Compound & Symmetry & Functional & Calculated band gap [eV] \\
\hline
TaCu2Al & P4/mmm & MS2 & 0.00 \\